Simulation summary

one-shot HSE06 on r2SCAN+rVV10 orbitals and geometries gives an isolated TiO2(101) slab of 6 cation layers cleaved from bulk anatase (I41/amd) (2×1 cell, bare faces, 1 aluminum in place of titanium and 1 fluorine in place of oxygen per 39 Å² cell, dopants in the first cation layer from the surface) (remark: the same calculation in r2SCAN+rVV10 missed its lab check) a segregation energy from the film's middle (negative if favorable) of -0.235 eV per Al.